Calculations on polar Pca2₁ Hf0.5Zr0.5O2 containing Ba on 3.12% of cation sites together with compensating O-site vacancies on 1.56% of O sites ((001) film, in-plane biaxial strain -1%, a single quasi-random Zr16Hf15BaO63 configuration) with r2SCAN+rVV10 yield an effective coordination number (ECN) of Ba of 7.0, a mean bond length around Ba of 2.588 Å, an effective coordination number (ECN) of Hf of 6.7, a mean bond length around Hf of 2.122 Å, an effective coordination number (ECN) of Zr of 6.6 and a mean bond length around Zr of 2.136 Å.

With r2SCAN+rVV10, we obtain for polar Pca2₁ ZrO2 containing Ba on 3.12% of cation sites together with compensating O-site vacancies on 1.56% of O sites (polar-phase (111) in-plane lattice, ε_∥ = -3%, this phase in its lowest-energy epitaxial orientation, single quasirandom Zr31BaO63 supercell) an effective coordination number (ECN) of Ba of 6.8, a mean bond length around Ba of 2.576 Å, an effective coordination number (ECN) of Zr of 6.6, a mean bond length around Zr of 2.123 Å, an effective coordination number (ECN) of O of 3.3 and a mean bond length around O of 2.123 Å.

Calculations on Ba-substituted perovskite SrTiO3 (4 Ba on Sr sites per 8 formula units) (one quasi-random cell, (001) film clamped to the lattice of SrVO3, space group P42mc) with r2SCAN+rVV10 (remark: not checked against measurements; for one orientation of the dopants) yield an ECN of Ba of 11.7, a maximum Ba displacement from the ideal position of 0.17 Å, a mean bond distance around Ti of 1.902 Å, a length of the shortest bond to any titanium atom of 1.817 Å, an ECN of Ti of 5 and a maximum Ti displacement from the ideal position of 0.26 Å.

With r2SCAN+rVV10, we obtain for Ba-substituted perovskite SrTiO3 (4 Ba on Sr sites per 8 formula units) (one quasi-random cell, (001) film at 0% biaxial strain, space group Cc) (remark: not checked against measurements; for one orientation of the dopants) an ECN of Ba of 11.9, a maximum Ba displacement from the ideal position of 0.07 Å, a mean bond distance around Ti of 1.955 Å, a length of the shortest bond to any titanium atom of 1.879 Å, an ECN of Ti of 5.6 and a maximum Ti displacement from the ideal position of 0.15 Å.

With r2SCAN+rVV10, we obtain for Ba-doped rock-salt MgO (1 Ba replacing Mg in 16 formula units) (stress-free, space group Im-3m) (remark: not checked against measurements) an ECN of Ba of 6, a maximum Ba displacement from the ideal position of 0.00 Å and a maximum O displacement from the ideal position of 0.24 Å.

With r2SCAN+rVV10, we obtain for rutile TiO2 with 1 Ba for Ti and 2 interstitial H in 8 formula units (lowest arrangement found, stress-free, space group Cm) (remark: not checked against measurements; the rutile cell is partly reconstructed) an ECN of Ba of 5.8, a maximum Ba displacement from the ideal position of 0.72 Å, a maximum O displacement from the ideal position of 0.71 Å, a mean bond distance around H of 0.968 Å, a length of the shortest bond to any hydrogen atom of 0.968 Å and an ECN of H of 1.

Calculations on anatase TiO2 with 1 Ba for Ti and 2 F for O in 8 formula units (lowest arrangement found, stress-free, space group P-42m) with r2SCAN+rVV10 (remark: not checked against measurements) yield an ECN of Ba of 6, a maximum Ba displacement from the ideal position of 0.00 Å, a maximum O displacement from the ideal position of 0.78 Å and a maximum F displacement from the ideal position of 0.99 Å.

With r2SCAN+rVV10, we obtain for monoclinic (P21/c) HfO2 with Ba on 3.12% of the cation sites and compensating vacancies on 1.56% of the O sites (stress-free, one quasi-random Hf31BaO63 cell) an effective coordination number (ECN) of Ba of 5.7, a mean bond length around Ba of 2.538 Å, an effective coordination number (ECN) of Hf of 6.6, a mean bond length around Hf of 2.124 Å, an effective coordination number (ECN) of O of 3.4 and a mean bond length around O of 2.126 Å.

Calculations on ZrO2 with the monoclinic P21/c structure, Ba acceptors on 6.25% of the cation sublattice, O-site vacancies (3.12%) providing charge compensation (polar-phase (001) in-plane lattice, ε_∥ = +2%, this phase in its lowest-energy epitaxial orientation, single quasirandom Zr30Ba2O62 supercell) with r2SCAN+rVV10 yield an effective coordination number (ECN) of Ba of 5.7, a mean bond length around Ba of 2.551 Å, an effective coordination number (ECN) of Zr of 6.4, a mean bond length around Zr of 2.132 Å, an effective coordination number (ECN) of O of 3.2 and a mean bond length around O of 2.136 Å.

With r2SCAN+rVV10, we obtain for antipolar orthorhombic (Pbca) HfO2 with Ba on 3.12% of the cation sites and compensating vacancies on 1.56% of the O sites (clamped to the polar phase's (111) plane at -2% biaxial strain, in its own lowest orientation, one quasi-random Hf31BaO63 cell) an effective coordination number (ECN) of Ba of 7.1, a mean bond length around Ba of 2.599 Å, an effective coordination number (ECN) of Hf of 6.7, a mean bond length around Hf of 2.118 Å, an effective coordination number (ECN) of O of 3.3 and a mean bond length around O of 2.118 Å.

Calculations on Ba-substituted perovskite SrTiO3 (1 Ba on Sr sites per 8 formula units) (sp. gr. R3m, zero applied stress) with r2SCAN+rVV10 (remark: not checked against measurements) yield an ECN of Ba of 12.0, a maximum Ba displacement from the ideal position of 0.04 Å, a mean bond distance around Ti of 1.950 Å, a length of the shortest bond to any titanium atom of 1.900 Å, an ECN of Ti of 5.9 and a maximum Ti displacement from the ideal position of 0.09 Å.

With r2SCAN+rVV10, we obtain for t-phase HfO2 (P42/nmc) with 6.25% Ba (cation-site basis) and 3.12% compensating O vacancies (O-site basis) (polar-phase (001) in-plane lattice, ε_∥ = 0%, this phase in its lowest-energy epitaxial orientation, single quasirandom Hf30Ba2O62 supercell) (remark: the tetragonal cell is distorted, and is tetragonal only on average) an effective coordination number (ECN) of Ba of 7.5, a mean bond length around Ba of 2.613 Å, an effective coordination number (ECN) of Hf of 6.5, a mean bond length around Hf of 2.128 Å, an effective coordination number (ECN) of O of 3.3 and a mean bond length around O of 2.133 Å.

With r2SCAN+rVV10, we obtain for t-phase Hf0.5Zr0.5O2 (P42/nmc) with 6.25% Ba (cation-site basis) and 3.12% compensating O vacancies (O-site basis) (polar-phase (001) in-plane lattice, ε_∥ = -2%, this phase in its lowest-energy epitaxial orientation, single quasirandom Hf15Zr15Ba2O62 supercell) (remark: the tetragonal cell is distorted, and is tetragonal only on average) an effective coordination number (ECN) of Ba of 7.5, a mean bond length around Ba of 2.604 Å, an effective coordination number (ECN) of Hf of 6.6, a mean bond length around Hf of 2.121 Å, an effective coordination number (ECN) of Zr of 6.7 and a mean bond length around Zr of 2.141 Å.

Calculations on an anatase cell of 16 TiO2 units in which barium replaces 1 of the titanium atoms and fluorine replaces 2 of the oxygen atoms (energetically most favorable arrangement found, stress-free cell (P-4m2)) with r2SCAN+rVV10 (remark: not checked against measurements) yield an ECN of Ba of 6, a maximum Ba displacement from the ideal position of 0.00 Å, a maximum O displacement from the ideal position of 0.69 Å and a maximum F displacement from the ideal position of 0.95 Å.